gas-phase ligand exchange TaCp(CO)4 + AlH3 → TaH(CO)4 + AlH2Cp by transition-state theory with Eckart tunneling on r2SCAN-D4//ωB97X-D3(BJ) (remark: not checked against measurements; in ωB97M-V at 300 °C it's limited by the products' separation, so only an upper bound) => log10 of the bimolecular rate constant in cm³/(molecule·s) at 100 °C (high-pressure limit) -37.9, log10 of the bimolecular rate constant in cm³/(molecule·s) at 200 °C (high-pressure limit) -31.4, log10 of the bimolecular rate constant in cm³/(molecule·s) at 300 °C (high-pressure limit) -27.0, log10 of the bimolecular rate constant in cm³/(molecule·s) at 400 °C (high-pressure limit) -24.0